rev-vdW-DF2//r2SCAN+rVV10 gives the reaction Mo(NMe2)4 → Mo(NMe2)3* + NMe2* (Mo(NMe2)4 = tetrakis(dimethylamido)molybdenum) on a-HfO₂ with an OH site density of 6.7 sites/nm² (A = 1.19 nm² per cell) (remark: r2SCAN+rVV10 missed its lab check on barriers; a lower path may exist; a spin crossing wasn't calculated; a structure isn't fully relaxed; crowded by its periodic images; one patch of a glass that a learned potential made; other bonds change too; the path was followed in a higher electronic state) an activation energy from the adsorbed state of 1.37 eV and an apparent barrier (transition state vs. separated reactants) of 0.38 eV.

rev-vdW-DF2//r2SCAN+rVV10 gives the reaction [C5H4N]* + Mo(CO)6 → [C5H4N]Mo(CO)5* + CO at a full inhibitor layer of pyridine (bound by pyridine → C5H4N* + ½ H2; 4.5 per nm²), less one molecule per cell, on bare TiN(100) (1.78 nm² cell) (remark: not checked against measurements; from a constrained structure, not a true saddle; its electronic state is in doubt) an activation energy from the adsorbed state of 4.29 eV.